Computed values

We ran r²SCAN+U+rVV10 on Br4 Co1 Pb1 (Cmcm, No. 63) and found that its formation energy relative to the convex hull is 80 meV per atom, its crystallographic density D_x is 5.00 g cm⁻³ and its formation energy per atom including spin-orbit coupling is -0.738 eV per atom.